Calculated properties

DFT (r2SCAN) gives Li4Pt2AlGe (P-4m2) a colour parameter L* of 90, a CIE 1976 a* coordinate of 0.00, a b* value of 17 and a chroma in the CIE L*a*b* colour space of 17.
DFT (r2SCAN) gives La8RuRh2Pd (P2/m) an EFG Vzz (Ru) of -5.03 ×10²¹ V/m², a quadrupole asymmetry parameter for ruthenium of 0.42, a size of the Ru NMR quadrupolar coupling CQ of 56.0 MHz, a Ru NQR frequency ν_NQR (highest line) of 16.3 MHz, an EFG Vzz (Rh) of 5.25 ×10²¹ V/m² and a quadrupole asymmetry parameter for rhodium of 0.73.
r2SCAN+rVV10 gives BaPtAgBi2 (P4/nmm) a reflectance at a wavelength of 450 nm of 44 %, a reflectance at a wavelength of 550 nm of 43 %, a reflectance at a wavelength of 633 nm of 39 % and a reflectance at a wavelength of 650 nm of 39 %.
DFT (r2SCAN) predicts that LaNiZn (Pnma) has an E_form of -0.35 eV per atom.
r2SCAN+rVV10 predicts that Na2BaCaCl6 (R3) has an E_form of -2.55 eV per atom.
DFT (r2SCAN) predicts that Zn15Ga (P-6m2) has an average QTAIM charge of Zn of 0.01 e and an average QTAIM charge of Ga of -0.08 e.
hybrid DFT (HSE06) gives La3Hf2O4N3 (Imm2) a computed band gap of 2.88 eV.
DFT (r2SCAN) predicts that La6RhIrPt2 (R3) has an average volume of lanthanum atoms by Bader partitioning of 28.1 Å3, an average volume of rhodium atoms by Bader partitioning of 33.8 Å3, an average volume of iridium atoms by Bader partitioning of 35.7 Å3 and an average volume of platinum atoms by Bader partitioning of 36.5 Å3.
DFT (r2SCAN) gives SrCuAuSi2 (I-4m2) a N(EF) including spin-orbit coupling of 0.30 per eV per atom.
DFT (r2SCAN) gives Ca8Cu2Al (C2/m) an EFG Vzz (Cu) of -0.92 ×10²¹ V/m², a quadrupole asymmetry parameter for copper of 0.28, a size of the Cu NMR quadrupolar coupling CQ of 4.92 MHz, a Cu NQR frequency ν_NQR (highest line) of 2.49 MHz, an EFG Vzz (Al) of 0.28 ×10²¹ V/m² and a quadrupole asymmetry parameter for aluminum of 0.06.
r2SCAN+rVV10 gives Tl4PbTe3 (I4/mcm) a shortest Tl–Te bond length of 3.18 Å and a shortest Pb–Te bond length of 3.28 Å.
r2SCAN+U gives Li4Y3VO8 (C2) a shortest Li–O bond length of 1.99 Å, a shortest V–O bond length of 2.04 Å and a shortest Y–O bond length of 2.17 Å.
DFT (r2SCAN) gives Hf2TiPd4As4 (Pm) a shear modulus of 53.6 GPa, a Young's modulus of 142 GPa, a Poisson's coefficient ν of 0.33, a density ρ of 9.72 g/cm³, a hydrostatic bulk modulus of 136 GPa and a universal elastic anisotropy index of 0.26.
r2SCAN+rVV10 predicts that C16H20CuN14 (P-1) has an average QTAIM charge of Cu of 1.14 e, an average QTAIM charge of C of 0.92 e, an average QTAIM charge of N of -1.34 e and an average QTAIM charge of H of 0.15 e.
r2SCAN+rVV10 predicts that Rb3GdP2S8 (P21) has a distance to the convex hull of 0.0 meV atom⁻¹, a crystal binding energy relative to isolated atoms of 4.01 eV per atom and a density ρ of 3.31 g/cm³.
DFT (r2SCAN) predicts that YCuAl2 (R-3m) has an imaginary part of the interband dielectric function at 0.5 eV of 83, an imaginary part of the interband dielectric function at 0.75 eV of 38, an imaginary part of the interband dielectric function at 1 eV of 28, an imaginary part of the interband dielectric function at 1.25 eV of 22, an imaginary part of the interband dielectric function at 1.5 eV of 23 and an imaginary part of the interband dielectric function at 2 eV of 20.